First-principles data

* orthorhombic Sn₃CuO₄ (space group Pmm2, No. 25): PBE+D3(BJ) volume 17.2 Å³/atom
* orthorhombic Sn₂ZnO₅(001) surface (space group Cmcm, No. 63), t_film = 5.1 Å: revTPSS ionization energy 6.01 eV
* FeNi2 (space group I4/mmm), (100) surface, 3.8 Å film: PBE work function 4.31 eV
* CdNiO2 (space group R-3m), neutral Cd vacancy, 32-atom cell: PBE net spin moment of the cell 0.019 μB, largest spin moment on one atom 1.487 μB
* La2YH6F3 (space group R-3m): PBEsol mean electronic relative permittivity 4.246
* orthorhombic NiCo₄Gd (space group Cmmm, No. 65): WC (remark: doubtful: it includes the strain energy of another functional's geometry) energy of mixing from GdNi5 and GdCo5 in the P6/mmm structure 3.395 meV/atom
* orthorhombic titanium orthosilicate(010) surface (space group Cmmm, No. 65), t_film = 9.5 Å: PBE theoretical smallest direct gap 0.579 eV
* monoclinic BiSbSeTe₂ (space group P2₁/m, No. 11), 2D form, 3L: r2SCAN+rVV10 ionization energy 5.05 eV
* Cd2NF (space group R-3m): AM05 (remark: without LO-TO splitting) highest zone-center phonon frequency 400 cm-1
* hexagonal In₂Ca (space group P6₃/mmc, No. 194): PBEsol formation energy -0.49 eV/atom
* calcium magnesium silicide, slab model of the (112̄0) surface, approximately 9 Å thick, indexed in the ordered unit cell, with Sc on the outermost Mg sites: PBEsol mean distance to the nearest neighbour 2.779 Å, height between the outermost atoms 7.544 Å, distance from a replaced site to the nearest atom of the rest of the film 2.607 Å
* Pt2Mo-type VNi2 (space group Immm), (110) surface, 4.1 Å film: PBEsol density of states within about 0.2 eV of the Fermi level 0.809 states/eV per atom
* monoclinic InBi₂SbS₆ (space group Cm, No. 8): HSE06@PBE theoretical band gap 1.45 eV
* orthorhombic ruthenium disulfide(100) surface (space group Pnnm, No. 58), t_film = 11.3 Å: HSE06 work function 5.24 eV
* wurtzite aluminum arsenide(101̄0) surface, t_film = 13.9 Å: revPBE electron affinity 3.60 eV; vs experiment: AlAs (F-43m): electron affinity 3.5 eV (approximate value)
* monoclinic SrC₂N₂S₂ (space group C2/c, No. 15), Ca on the Sr site, 1/4 substitution: PBEsol theoretical widest gap near the Fermi level 3.552 eV, theoretical gap between filled and empty levels 3.552 eV